Calculated properties

MACE-MPA-0 (machine-learned potential) run on Co2Pt3NiCuAu (P-1) finished: energy of formation = -0.03 eV per atom
DFT (LDA) run on PtCu₄ (I4/m) (remark: doubtful: it includes the strain energy of another functional's geometry) finished: energy of formation = -0.07 eV per atom
hybrid DFT (HSE06) run on InSnI₃ (C2/m) finished: energy of formation = -0.60 eV per atom
r2SCAN+SOC run on Pt₂ZnAu (C2/c) finished: energy of formation = -0.21 eV per atom
OFR2 run on Zr₈Ga₂BC (P422) (remark: doubtful: it includes the strain energy of another functional's geometry) finished: energy of formation = -0.41 eV per atom
hybrid DFT (HSE06) run on Nb₂CuSi₂ (Immm) (remark: doubtful: it includes the strain energy of another functional's geometry) finished: energy of formation = -0.58 eV per atom
DFT (r2SCAN) run on Pu₄S₃OF₄ (I4̄2m) (remark: doubtful: it includes the strain energy of another functional's geometry) finished: energy of formation = -3.02 eV per atom
PET-OMAD-S (machine-learned potential) run on ordered Zr₀.₅Ti₀.₅N (I4₁/amd) finished: energy of formation = -1.91 eV per atom
r2SCAN-L run on Ir8Te5S7 (P1) (remark: doubtful: it includes the strain energy of another functional's geometry) finished: energy of formation = -0.20 eV per atom
DFT (LDA) run on bismuth selenide iodide (BiSeI) (Pnma) (remark: doubtful: it includes the strain energy of another functional's geometry) finished: energy of formation = -0.55 eV per atom [experiment: formation enthalpy -27.2 kcal/mol (vapour pressure measurement)]
OFR2 run on NaSO2Br (P21/m) (remark: doubtful: it includes the strain energy of another functional's geometry) finished: energy of formation = -1.32 eV per atom
r2SCAN+SOC run on BaAgSeF (P4/nmm) (remark: doubtful: it includes the strain energy of another functional's geometry) finished: energy of formation = -2.28 eV per atom
vdW-DF3-opt1 run on La₂RhSn₄ (Amm2) (remark: doubtful: it includes the strain energy of another functional's geometry) finished: energy of formation = -0.75 eV per atom
hybrid DFT (HSE06) run on diniobium trioxide (Nb₂O₃) (C2/c) (remark: doubtful: it includes the strain energy of another functional's geometry) finished: energy of formation = -2.40 eV per atom
DFT (r2SCAN) run on Au₃AgSn₂ (Cmcm) finished: energy of formation = -0.06 eV per atom
MACE-MPA-0 (machine-learned potential) run on HfZr₃Nb₂V₂N₈ (P1) finished: energy of formation = -1.36 eV per atom